Calculated properties

Cd1 S2 Se3 Sn4 (space group R3m) by r2SCAN50 → theoretical E_g (direct) 3.417 eV
MgInBr2Cl (space group P4/mmm) by rev-vdW-DF2 (remark: doubtful: the cell and its end members may not have kept one structure) → mixing energy relative to MgInCl₃ and MgInBr₃ in the Pm3̄m structure -4.186 meV atom⁻¹
Bi1 O2 Se1 Y1 (space group Cmcm) by revTPSS (remark: doubtful: it includes the strain energy of another functional's geometry) → formation enthalpy -2.12 eV per atom
magnesium lanthanum nickel antimonide MgLaNi₂Sb₂ (space group P3̄m1) by HSE → volume 20.0 Å^3/atom